compound & symmetry & system & functional & remark & energy of substitution [eV] \\
\hline
OsSbTe & P2$_1$/c & substitutional Ir on the Os site, 1-in-16 replacement & AM05 & doubtful: it includes the strain energy of another functional's geometry & -0.24 \\
TiTaC2 & I41/amd & O substituting for C, 1 in 16 & DFT (LDA) & doubtful: it includes the strain energy of another functional's geometry & -3.96 \\
Hf3Zr3Co4Si6 & Amm2 & Ni substituting for Co (site 2 of 2), 1 in 12 & r²SCAN-L & doubtful: it includes the strain energy of another functional's geometry & -0.19 \\
CaCuO2 & P4/mmm & Ta substituting for Ca, 1 in 8 & SCAN+rVV10 & doubtful: it includes the strain energy of another functional's geometry & 0.50 \\
RuPt12Pd3 & P4/mmm & Cu substituting for Pt (site 3 of 5), 1 in 24 & DFT-r2SCAN & - & -0.29 \\
La$_2$Zn$_4$SnGe$_3$ & C222 & substitutional Al on the Ge site (4-fold site), 1-in-9 replacement & DFT-HSE06 & doubtful: it includes the strain energy of another functional's geometry & -0.38 \\
HfNb$_5$C$_3$N$_3$ & P3m1 & substitutional Pb on the Hf site, 1-in-4 replacement & DFT-PBEsol & - & 7.88 \\
Ti$_4$Sn$_2$CP & P-3m1 & substitutional Si on the C site, 1-in-4 replacement & TM & doubtful: it includes the strain energy of another functional's geometry & 1.91 \\